Calculated properties

Compound, Space group, Case, Functional, Result
BiSAt, P21/m, +4.5% uniaxial strain along [100], r²SCAN+D3(BJ), min. optical phonon freq. at Γ (imag. as negative) 36.67 cm^-1
Y2ZnTiO6, R-3, -, PBEsol, min. optical phonon freq. at Γ (imag. as negative) 20.58 cm^-1; ⟨ε∞⟩ 5.322; direction-averaged n(0) 2.307; birefringence Δn (ne − no) -0.023